Computed values

## Zn₄P₆ON₁₂ (I4̄3m), sulfur incorporated on the nitrogen sublattice (S_N)
r2SCAN with HSE06 band edges results
remark: further charges may be stable
emission width at 300 K (hole capture at charge -1): 0.62 eV